Calculated properties

Task: estimate the rMS-RPBEl result for V2WSi6 [#21] (uniaxially strained by +2% along [001], zero transverse strain).
Answer: density of electronic states g(E) within roughly 0.2 eV on either side of the Fermi level 0.494 states/eV per atom

Q: What does GFN1-xTB (tight binding) give for Ti3NiS6 [#148] (-1.5% uniaxial strain parallel to [1-100]) (remark: doubtful: it relaxed to a cell whose proportions differ from the given one's by over 8%)?
A: The density of electronic states g(E) within roughly 0.2 eV on either side of the Fermi level is 2.032 states/eV per atom, the energy relative to the unstrained structure is 0.710 meV/atom and the applied uniaxial stress (σ > 0 for tension) is -1.193 GPa.

Task: estimate the r2SCAN+rVV10 result for HfPdAg [#107] (+0.5% uniaxial strain parallel to [110]).
Answer: density of electronic states g(E) within roughly 0.2 eV on either side of the Fermi level 0.340 states/eV per atom and average Fermi velocity 5.693 10⁵ m/s

Q: What does GGA-PBEsol give for PtCu3 [#25]?
A: The density of electronic states g(E) within roughly 0.2 eV on either side of the Fermi level is 0.365 states/eV per atom and the average Fermi velocity is 6.013 10⁵ m/s.

Q: What does r²SCAN give for CaLiGa3 [#119] (-3% uniaxial strain parallel to [100])?
A: The density of electronic states g(E) within roughly 0.2 eV on either side of the Fermi level is 0.339 states/eV per atom, the energy relative to the unstrained structure is 4.584 meV/atom and the applied uniaxial stress (σ > 0 for tension) is -2.271 GPa.

Task: estimate the rMS-RPBEl result for MoRu2Ni [P4/mmm].
Answer: density of electronic states g(E) within roughly 0.2 eV on either side of the Fermi level 0.594 states/eV per atom and average Fermi velocity 4.903 10⁵ m/s

Q: What does GGA-PBEsol give for MnPtNi4 [C2/m]?
A: The density of electronic states g(E) within roughly 0.2 eV on either side of the Fermi level is 1.297 states/eV per atom, the spin polarisation near the Fermi level is -3.24 % and the largest atomic spin magnetic moment is 3.150 μB.

Task: estimate the GGA-PBEsol result for orthorhombic CrB.
Answer: density of electronic states g(E) within roughly 0.2 eV on either side of the Fermi level 0.669 states/eV per atom and average Fermi velocity 3.396 10⁵ m/s

Task: estimate the r²SCAN result for Ti3Mo5 [#123] (biaxially strained by +2.4% in the (110) plane, cell otherwise fixed).
Answer: density of electronic states g(E) within roughly 0.2 eV on either side of the Fermi level 1.135 states/eV per atom, energy relative to the unstrained structure 22.29 meV/atom and half-trace of the in-plane stress tensor (compression negative) 8.751 GPa

Q: What does OFR2 give for Lu2Mo2C3 [#12]?
A: The density of electronic states g(E) within roughly 0.2 eV on either side of the Fermi level is 0.315 states/eV per atom.

Task: estimate the PBEsol+SOC result for MoPt3Cu2 [P4/mmm] (-0.5% biaxial strain in the (001) plane).
Answer: density of electronic states g(E) within roughly 0.2 eV on either side of the Fermi level 0.656 states/eV per atom

Q: What does HSE give for A15 Nb3Sn [#223] (biaxial ε∥ = -1%, (110) plane) (remark: doubtful: the cells may differ in a second way, such as a distortion that only some of them made, so their differences needn't come from the stated change)?
A: The density of electronic states g(E) within roughly 0.2 eV on either side of the Fermi level is 0.887 states/eV per atom.